We ran r2SCAN meta-GGA on polar orthorhombic ZrO₂ (space group 29) with a cation-site Sn fraction of 18.8% (at zero stress, single quasirandom Zr₂₆Sn₆O₆₄ supercell without domain walls, tensor axes: 1 long axis, 3 along P (P = 0 in fluorite)) (remark: not checked against measurements) and found that its elastic constant C11 is 185 GPa, its elastic constant C22 is 355 GPa, its elastic constant C33 is 343 GPa, its elastic constant C23 is 108 GPa, its elastic constant C13 is 25 GPa and its elastic constant C12 is 72 GPa.
We ran r2SCAN+rVV10 on o-Hf₀.₂₅Zr₀.₇₅O₂ (Pca2₁, polar) (at zero stress, single quasirandom Zr₂₄Hf₈O₆₄ supercell without domain walls, tensor axes: 1 long axis, 3 along P (P = 0 in fluorite)) (remark: not checked against measurements) and found that its elastic constant C11 is 388 GPa, its elastic constant C22 is 397 GPa, its elastic constant C33 is 383 GPa, its elastic constant C23 is 129 GPa, its elastic constant C13 is 113 GPa and its elastic constant C12 is 151 GPa.
We ran GGA-PBEsol on polar orthorhombic Hf₀.₅Zr₀.₅O₂ (space group 29) with a cation-site Ge fraction of 6.25% (film orientation (001), biaxial strain -3%, alloy model: one Hf₁₅Zr₁₅Ge₂O₆₄ SQS, domain state: single, tensor axes: 1 = long axis, 3 = P direction from the fluorite reference) (remark: not checked against measurements) and found that its elastic constant C11 is 443 GPa, its elastic constant C22 is 369 GPa, its elastic constant C33 is 378 GPa, its elastic constant C23 is 154 GPa, its elastic constant C13 is 136 GPa and its elastic constant C12 is 204 GPa.
When orthorhombic Pca2_1 HfO₂:Si with Si on 6.25% of cation sites and the dopants put into adjacent cation planes in turn, the planes normal to the polar phase's c axis (0 GPa, relaxed Hf₃₀Si₂O₆₄ supercell, single domain, 1-axis on the long axis, 3-axis on the polarization vector as defined from cubic fluorite) is calculated with r2SCAN meta-GGA (remark: not checked against measurements), the elastic constant C11 is 298 GPa, the elastic constant C22 is 386 GPa, the elastic constant C33 is 393 GPa, the elastic constant C23 is 129 GPa, the elastic constant C13 is 88 GPa and the elastic constant C12 is 118 GPa.
We ran r2SCAN meta-GGA on O-deficient orthorhombic Pca2_1 ZrO₂ with uncompensated vacancies on 3.12% of the O sites ((001) film, biaxial misfit strain -2%, Zr₃₂O₆₂ computational cell, one domain, axis 1 longest, P defined relative to fluorite and pointing along axis 3) (remark: not checked against measurements) and found that its elastic constant C11 is 420 GPa, its elastic constant C22 is 378 GPa, its elastic constant C33 is 377 GPa, its elastic constant C23 is 137 GPa, its elastic constant C13 is 129 GPa and its elastic constant C12 is 188 GPa.
We ran r2SCAN+rVV10 on vacancy-compensated Sr-doped Pca2₁ ZrO₂, Sr on 3.12% of cation sites and vacancies on 1.56% of O sites (film orientation (001), biaxial strain 0%, alloy model: one Zr₃₁SrO₆₃ SQS, domain state: single, tensor axes: 1 = long axis, 3 = P direction from the fluorite reference) (remark: not checked against measurements) and found that its elastic constant C11 is 359 GPa, its elastic constant C22 is 362 GPa, its elastic constant C33 is 358 GPa, its elastic constant C23 is 119 GPa, its elastic constant C13 is 109 GPa and its elastic constant C12 is 140 GPa.
When wurtzite-structure GaN containing 25 at.% magnesium and 12.5 at.% tantalum relative to total cations (fully relaxed, single Ga₃₀Mg₁₂Ta₆N₄₈ SQS, single domain) is calculated with HSE06 hybrid DFT (remark: not checked against measurements), the elastic constant C11 is 286 GPa, the elastic constant C12 is 120 GPa, the elastic constant C13 is 99 GPa, the elastic constant C33 is 260 GPa and the elastic constant C44 is 79 GPa.
We ran r2SCAN+rVV10 on vacancy-compensated Ca-doped Pca2₁ Hf₀.₅Zr₀.₅O₂, Ca on 6.25% of cation sites and vacancies on 3.12% of O sites (film orientation (111), biaxial strain 0%, alloy model: one Hf₁₅Zr₁₅Ca₂O₆₂ SQS, domain state: single, tensor axes: 1 = long axis, 3 = P direction from the fluorite reference) (remark: not checked against measurements) and found that its elastic constant C11 is 359 GPa, its elastic constant C22 is 372 GPa, its elastic constant C33 is 377 GPa, its elastic constant C23 is 127 GPa, its elastic constant C13 is 118 GPa and its elastic constant C12 is 147 GPa.
We ran GGA-PBEsol on wurtzite GaN with Mg on 16.7% of the cation sites and Ti on 16.7% of the cation sites ((0001) film at -2% biaxial strain, one quasi-random Ga32Mg8Ti8N48 cell, single domain) (remark: not checked against measurements) and found that its elastic constant C11 is 308 GPa, its elastic constant C12 is 147 GPa, its elastic constant C13 is 114 GPa, its elastic constant C33 is 318 GPa and its elastic constant C44 is 68 GPa.
When wurtzite GaN with 33.3% In on the cation sublattice ((0001) growth plane, -3% biaxial strain, one quasi-random Ga₃₂In₁₆N₄₈ simulation cell, free of domain walls) is calculated with DFT-LDA (remark: not checked against measurements), the elastic constant C11 is 343 GPa, the elastic constant C12 is 167 GPa, the elastic constant C13 is 117 GPa, the elastic constant C33 is 398 GPa and the elastic constant C44 is 70 GPa.
We ran DFT-LDA on polar orthorhombic (Pca21) HfO2 with Gd on 6.25% of the cation sites and compensating vacancies on 1.56% of the O sites ((001) film at -2% biaxial strain, one quasi-random Hf30Gd2O63 cell, single domain, axis 1 the long one and 3 along the polarization as counted from fluorite) (remark: not checked against measurements) and found that its elastic constant C11 is 456 GPa, its elastic constant C22 is 400 GPa, its elastic constant C33 is 421 GPa, its elastic constant C23 is 152 GPa, its elastic constant C13 is 157 GPa and its elastic constant C12 is 208 GPa.
We ran DFT-LDA on wurtzite AlN with Ga on 8.33% of the cation sites and Y on 8.33% of the cation sites (stress-free, one quasi-random Al40Ga4Y4N48 cell, single domain) (remark: not checked against measurements) and found that its elastic constant C11 is 344 GPa, its elastic constant C12 is 143 GPa, its elastic constant C13 is 119 GPa, its elastic constant C33 is 324 GPa and its elastic constant C44 is 97 GPa.
When wurtzite-structure GaN containing 4.17 at.% zinc and 2.08 at.% tantalum relative to total cations (fully relaxed, single Ga₄₅Zn₂TaN₄₈ SQS, single domain) is calculated with GGA-PBEsol (remark: not checked against measurements), the elastic constant C11 is 333 GPa, the elastic constant C12 is 128 GPa, the elastic constant C13 is 95 GPa, the elastic constant C33 is 364 GPa and the elastic constant C44 is 87 GPa.
When polar orthorhombic (Pca21) Hf0.5Zr0.5O2 with Al on 6.25% of the cation sites, Ga on 6.25% of the cation sites and compensating vacancies on 3.12% of the O sites (stress-free, one quasi-random Hf14Zr14Al2Ga2O62 cell, single domain, axis 1 the long one and 3 along the polarization as counted from fluorite) is calculated with DFT-LDA (remark: not checked against measurements), the elastic constant C11 is 333 GPa, the elastic constant C22 is 370 GPa, the elastic constant C33 is 366 GPa, the elastic constant C23 is 132 GPa, the elastic constant C13 is 105 GPa and the elastic constant C12 is 136 GPa.
When polar orthorhombic ZrO₂ (space group Pca2_1) with 3.12% of the cations replaced by Ga and 3.12% by Ta (at zero stress, single quasirandom Zr₃₀GaTaO₆₄ supercell without domain walls, tensor axes: 1 long axis, 3 along P (P = 0 in fluorite)) is calculated with GGA-PBEsol (remark: not checked against measurements), the elastic constant C11 is 343 GPa, the elastic constant C22 is 367 GPa, the elastic constant C33 is 364 GPa, the elastic constant C23 is 123 GPa, the elastic constant C13 is 104 GPa and the elastic constant C12 is 133 GPa.
When wurtzite-structure AlN containing 12.5 at.% magnesium and 12.5 at.% silicon relative to total cations (fully relaxed, single Al₃₆Mg₆Si₆N₄₈ SQS, single domain) is calculated with HSE06 hybrid DFT (remark: not checked against measurements), the elastic constant C11 is 380 GPa, the elastic constant C12 is 135 GPa, the elastic constant C13 is 107 GPa, the elastic constant C33 is 350 GPa and the elastic constant C44 is 115 GPa.